Task: estimate the DFT-PBE result for As substituting for Te (site 3 of 3) in a sheet of Al2TeSe (11.1% As).
Answer: conduction band minimum below the vacuum level 5.0 eV

Task: estimate the DFT-r2SCAN result for the (100) surface of tetragonal ZnLaSbO [P4/nmm, No. 129] (6.3 Å thick film).
Answer: conduction band minimum below the vacuum level 2.6 eV

Task: estimate the PBEsol+U result for Mn_Zn (site 1 of 2) in rhombohedral Zn2CdMg2O5 [R3m, No. 160] (16.7% Mn doping).
Answer: total spin moment ms of the cell 4.967 μB and highest spin magnetic moment among all atomic sites 4.606 μB

Task: estimate the PBE+D3(BJ) result for Ag substituting for Hg (next to 1 S and 3 Te) in Hg2STe [P3m1] (1 in 18).
Answer: substitution energy E_sub 0.4 eV

Task: estimate the PBE0@PBE result for rutile GeO2.
Answer: computed largest gap near EF 4.312 eV and computed HOMO-LUMO gap 4.312 eV
Measurements on GeO2 (P42/mnm) find an optical gap of 5.35 eV (rutile, direct-allowed transition).

Q: What does PET-OMAD-S (machine-learned potential) give for the (100) surface of ThCr2Si2-type BaPd2As2 [I4/mmm] (8.9 Å film)?
A: The surface formation energy is 0.7 J/m^2.

Task: estimate the SCC-DFTB (tight binding) result for V_Si⁰ (site 1 of 4) in triclinic Si [P-1, No. 2] (32-atom cell, chemical potentials of the pure elements).
Answer: formation enthalpy 3.8 eV

Q: What does PET-MAD-S 1.6+D3(BJ) (machine-learned potential) give for the (001) surface of trirutile TiLi2F6 (8.9 Å thick film)?
A: The surface formation energy is 0.5 J/m^2.